clean Si(111)-2×2 adatom model, reaction SnCl4(g) → SnCl3* + Cl* (dissociative adsorption; SnCl3 goes to the Si rest atom and Cl to the Si adatom) at an adatom and the nearest rest atom (bare Si and bare Si), 1.54 nm² surface cell; r2SCAN+rVV10; zero-point correction to the adsorption energy before reaction 0.02 eV; zero-point correction to the reaction energy (from the separated reactants to the product) 0.05 eV
amorphous SiO2 with 4.1 F per nm², ligand transfer F* + CCl4 → Cl* + CFCl3, which hands Cl to a top Si atom (originally bonded to 3 O and 1 F), 1.45 nm² cell; r2SCAN+rVV10 (remark: one patch of a glass that a learned potential made; the surface is metastable, as it has a lower form); zero-point correction to the adsorption energy before reaction 0.02 eV; zero-point correction to the reaction energy (from the separated reactants to the separated products) 0.01 eV
pristine wurtzite ZnO(10-10), reaction ZrCp(NMe2)3 → Zr(C5H5)(NMe2)2* + NMe2* (dissociative adsorption), surface cell area 1.34 nm²; r2SCAN+rVV10; zero-point correction to the adsorption energy before reaction 0.05 eV; zero-point correction to the reaction energy (from the separated reactants to the product) -0.03 eV
diamond(111) with H on all top C atoms, one apiece, etch step (*C)3CH + Cl(g) → (*C)3C• + HCl(g) (Cl• taking H), surface unit cell of 0.88 nm²; r2SCAN+rVV10 (remark: the gas has taken charge in one state, which semilocal DFT tends to put too low; without the halogen atom's spin-orbit coupling); zero-point correction to the adsorption energy before reaction 0.01 eV
otherwise H-passivated Ge(001)-2×1 surface, reaction SnCl2(g) → SnCl2* (addition to dangling bonds; the Sn atom bridges the two sites) at the two atoms of one dimer (bare Ge and bare Ge), surface cell area 2.56 nm²; r2SCAN+rVV10 (remark: one of the step's bonds has already formed); zero-point correction to the adsorption energy before reaction 0.03 eV
hydroxylated β-Ga2O3(010), with 5.8 terminal OH and 5.8 bridging OH per nm², reaction O-H* + InCl3 → O-InCl2* + HCl (first ligand exchange), 1.37 nm² cell; r2SCAN+rVV10 (remark: a more strongly bound state lies off this path); zero-point correction to the adsorption energy before reaction 0.05 eV
hydroxylated monoclinic ZrO2(-111), with 2.3 terminal OH, 2.3 bridging OH and 2.3 H2O per nm², reaction O-H* + ZnEt2 → O-ZnEt* + C2H6 (first ligand exchange), 1.33 nm² cell; r2SCAN+rVV10; zero-point correction to the adsorption energy before reaction 0.00 eV
Nb(110) clean surface, reaction TiCl4 → TiCl3* + Cl* (dissociative adsorption), surface cell area 1.23 nm²; r2SCAN+rVV10 (remark: a more strongly bound state lies off this path); zero-point correction to the adsorption energy before reaction 0.01 eV
hydroxylated hexagonal-phase La2O3 (0001) (OH coverage = 10.0 nm⁻²), reaction O-H* + Si2Cl6 → O-Si(SiCl3)Cl2* + HCl (first ligand exchange; SiCl3 = trichlorosilyl), surface cell area 1.20 nm²; r2SCAN+rVV10; zero-point correction to the adsorption energy before reaction 0.06 eV; zero-point correction to the reaction energy (from the separated reactants to the separated products) -0.12 eV
H-terminated InN(0001) apart from the reaction site, reaction GeH4(g) + NH2* → NH(GeH3)* + H2(g) (exchange with a surface group; the two bonds swap partners) at a surface In atom, fractional H surface coverage 0.75, In-H at a neighbouring site, slab supercell with 1.30 nm² surface area per side; r2SCAN+rVV10 (remark: the surface rearranged as it relaxed); zero-point correction to the adsorption energy before reaction 0.03 eV; zero-point correction to the reaction energy (from the separated reactants to the separated products) -0.17 eV
(01-12) facet of InF3, ligand transfer F* + SiHCl(CH3)2 → H* + SiFCl(CH3)2, which hands H to a top In atom (originally bonded to 6 F), surface unit cell of 1.17 nm²; r2SCAN+rVV10; zero-point correction to the adsorption energy before reaction 0.02 eV
Pt(111) clean surface, reaction Ru(dmbd)(CO)3 → C9H9O3Ru* + H* (dissociative adsorption; dmbd = 2,3-dimethylbutadiene), surface cell area 1.07 nm²; r2SCAN+rVV10 (remark: a bond of the adsorbed molecule has already changed; its electronic state is in doubt); zero-point correction to the adsorption energy before reaction 0.00 eV
α-Al2O3(0001) surface, hydroxylated to 5.1 terminal OH nm⁻² and 5.1 bridging OH nm⁻², reaction O-H* + ZrCp(NMe2)3 → O-Zr(C5H5)(NMe2)2* + HNMe2 (first ligand exchange), surface cell area 1.37 nm²; r2SCAN+rVV10; zero-point correction to the adsorption energy before reaction 0.05 eV
amorphous Si3N4 functionalized with NH2 (4.3/nm²) and NH (4.3/nm²), etch step (*N)2(*NH)Si(NH2) + HF(g) → (*N)(*NH)SiF(NH2) + *NH (HF breaking the Si-N back bond (to *N), with a neighbouring group of the surface as the proton's relay), reaction site: Si, initial bonds to N: 1.71, 1.71, 1.81 and 1.85 Å, bond broken: 1.85 Å, cell area: 1.16 nm²; r2SCAN+rVV10 (remark: a proton is already shared or passed in the adsorbed state; one patch of a glass that a learned potential made; one site of one small amorphous model; the surface is metastable, as it has a lower form); zero-point correction to the adsorption energy before reaction 0.12 eV
Si0.5Ge0.5(100)-(2×1):H (one H per dimer atom), etch step (*Ge)(*Si)(*SiH)GeH + HCl(g) → (*Ge)(*SiH)GeHCl + *SiH (HCl breaking the Ge-Si back bond), at the Ge initially bonded to H (1.54 Å), Si (2.40 Å), Si (2.46 Å) and Ge (2.44 Å), breaking its 2.40 Å bond, 1.22 nm² cell; r2SCAN+rVV10 (remark: one random arrangement of the alloy); zero-point correction to the adsorption energy before reaction 0.03 eV; zero-point correction to the reaction energy (from the separated reactants to the product) 0.06 eV